DFT results

crystal & case & theory & remark & result \\
\hline
biaxially strained H-covered Si(001)-(2×1), ε = +1.5% & reaction GeH4(g) + H* → GeH3* + H2(g) (exchange with a surface group; the molecule's Ge atom gives one of its own H atoms to the leaving group, and takes the surface's) at a surface Si atom, 2.44 nm² cell & transition-state theory on rev-vdW-DF2//r2SCAN+rVV10 & not checked against measurements; a lower path may exist & log₁₀ of the rate of crossing the barrier from the gas, per free site, in s⁻¹, at p = 1 Torr and T = 400 °C -8.5; log₁₀ of the rate of crossing the barrier from the gas, per free site, in s⁻¹, at p = 1 Torr and T = 600 °C -5.3; log₁₀ of the rate of crossing the barrier from the gas, per free site, in s⁻¹, at p = 1 Torr and T = 800 °C -3.2; log₁₀ of the rate of crossing the barrier from the gas, per free site, in s⁻¹, at p = 1 Torr and T = 1000 °C -1.8; log10 k (s⁻¹) for barrier crossing from the adsorbed state, 400 °C -0.6 \\
hydroxylated α-cristobalite SiO2(101) surface with a single-silanol density of 4.9 OH/nm² & etch step (*O)2SiF2 + HCl(g) → (*O)SiClF2 + *OH (HCl breaking the Si-O back bond; once the site has reacted with 1 HF), 1.63 nm² cell & transition-state theory on rev-vdW-DF2//r2SCAN+rVV10 & r2SCAN+rVV10 missed its lab check on barriers & log10 of the rate per vacant site in s⁻¹ for barrier crossing from the gas phase, 1 Torr and 25 °C -16.8; log10 of the rate per vacant site in s⁻¹ for barrier crossing from the gas phase, 1 Torr and 250 °C -8.7; log10 of the rate per vacant site in s⁻¹ for barrier crossing from the gas phase, 1 Torr and 600 °C -4.3; log10 k (k in s⁻¹) at 25 °C, starting from the adsorbed state -14.3; log10 k (k in s⁻¹) at 250 °C, starting from the adsorbed state -3.1; log10 k (k in s⁻¹) at 600 °C, starting from the adsorbed state 2.9 \\
H-passivated Ge(001)-(2×1) & reaction PH3(g) + H* → PH2* + H2(g) (exchange with a surface group; the two bonds swap partners) at a surface Sn atom next to Ge, 2.56 nm² cell & transition-state theory on ωB97M-V//r2SCAN+rVV10 with a CCSD(T) cluster correction & not checked against measurements & log₁₀ of the rate of crossing the barrier from the gas, per free site, in s⁻¹, at p = 1 Torr and T = 300 °C -13.4; log₁₀ of the rate of crossing the barrier from the gas, per free site, in s⁻¹, at p = 1 Torr and T = 400 °C -10.9; log₁₀ of the rate of crossing the barrier from the gas, per free site, in s⁻¹, at p = 1 Torr and T = 500 °C -9.1; log10 k (s⁻¹) for barrier crossing from the adsorbed state, 300 °C -6.1; log10 k (s⁻¹) for barrier crossing from the adsorbed state, 400 °C -3.4 \\
2×1-reconstructed Si0.5Ge0.5(100) surface, one H per dimer atom & etch step (*Si)2(*SiH)GeF + HF(g) → (*Si)(*SiH)GeF2 + *SiH (HF breaking the Ge-Si back bond), at a site where one Ge atom starts bonded to F at 1.76, Si at 2.40, Si at 2.41, Si at 2.45 Å, 1.22 nm² cell & transition-state theory on ωB97M-V//r2SCAN+rVV10 & r2SCAN+rVV10 missed its lab check on barriers; one random arrangement of the alloy & log10 of the rate per vacant site in s⁻¹ for barrier crossing from the gas phase, 1 Torr and 25 °C -21.4; log10 of the rate per vacant site in s⁻¹ for barrier crossing from the gas phase, 1 Torr and 250 °C -10.9; log10 of the rate per vacant site in s⁻¹ for barrier crossing from the gas phase, 1 Torr and 600 °C -5.2; log10 k (k in s⁻¹) at 25 °C, starting from the adsorbed state -20.2; log10 k (k in s⁻¹) at 250 °C, starting from the adsorbed state -6.1; log10 k (k in s⁻¹) at 600 °C, starting from the adsorbed state 1.4 \\
amorphous Ta2O5 with 4.7 OH per nm² & reaction O-HfCl3* + H2O → O-HfCl2(OH)* + HCl (co-reactant's ligand exchange; following O-H* + HfCl4 → O-HfCl3* + HCl; the grafted Hf is bonded to two O and one OH of the surface), 1.27 nm² cell & transition-state theory on rev-vdW-DF2//r2SCAN+rVV10 & r2SCAN+rVV10 missed its lab check on barriers; a lower path may exist; one patch of a glass that a learned potential made; other bonds change too; the barrier may be largely the molecule's release from another site; the products lie above the transition state & log₁₀ of the rate of crossing the barrier from the gas, per free site, in s⁻¹, at p = 1 Torr and T = 100 °C 2.3; log₁₀ of the rate of crossing the barrier from the gas, per free site, in s⁻¹, at p = 1 Torr and T = 200 °C 2.3; log₁₀ of the rate of crossing the barrier from the gas, per free site, in s⁻¹, at p = 1 Torr and T = 300 °C 2.3; log₁₀ of the rate of crossing the barrier from the gas, per free site, in s⁻¹, at p = 1 Torr and T = 400 °C 2.3; log10 k (s⁻¹) for barrier crossing from the adsorbed state, 100 °C 3.1; log10 k (s⁻¹) for barrier crossing from the adsorbed state, 200 °C 5.1 \\
Co(0001) at zero adsorbate coverage & etch step NF3(g) → 2 F (each on 3 Co) + NF (on 3 Co) (NF3 breaking its N-F bond), 0.84 nm² cell & transition-state theory on RPBE//r2SCAN+rVV10 & not checked against measurements & log10 of the rate per vacant site in s⁻¹ for barrier crossing from the gas phase, 1 Torr and 600 °C -0.1 \\
clean Ge(001)-2x1 with its in-plane lattice constant changed by −3.0% & reaction AsH3(g) → AsH2* + H* (dissociative adsorption) at the two atoms of one dimer (bare Ge and bare Ge), 2.41 nm² cell & transition-state theory on HSE06-D3(BJ)//r2SCAN+rVV10 & r2SCAN+rVV10 missed its lab check on barriers & log₁₀ of the rate of crossing the barrier from the gas, per free site, in s⁻¹, at p = 1 Torr and T = 300 °C 3.2; log₁₀ of the rate of crossing the barrier from the gas, per free site, in s⁻¹, at p = 1 Torr and T = 400 °C 3.1; log₁₀ of the rate of crossing the barrier from the gas, per free site, in s⁻¹, at p = 1 Torr and T = 500 °C 3.0; log10 k (s⁻¹) for barrier crossing from the adsorbed state, 300 °C 5.3; log10 k (s⁻¹) for barrier crossing from the adsorbed state, 400 °C 6.4; log10 k (s⁻¹) for barrier crossing from the adsorbed state, 500 °C 7.2 \\
AlN(10-10), with one NH2 on each top Al and one H on each top N & reaction N-AlMe(OiPr)* + H → N-Al(OiPr)* + CH4 (ligand's removal by a hydrogen atom; following N-H* + AlMe2(OiPr) → N-AlMe(OiPr)* + CH4; the grafted Al is bonded to one N and one NH2 of the surface), 0.93 nm² cell & transition-state theory on RPBE//r2SCAN+rVV10 & not checked against measurements & log₁₀ of the rate of crossing the barrier from the gas, per free site, in s⁻¹, at p = 1 Torr and T = 100 °C -6.9; log₁₀ of the rate of crossing the barrier from the gas, per free site, in s⁻¹, at p = 1 Torr and T = 200 °C -4.4; log₁₀ of the rate of crossing the barrier from the gas, per free site, in s⁻¹, at p = 1 Torr and T = 300 °C -2.8; log₁₀ of the rate of crossing the barrier from the gas, per free site, in s⁻¹, at p = 1 Torr and T = 400 °C -1.6 \\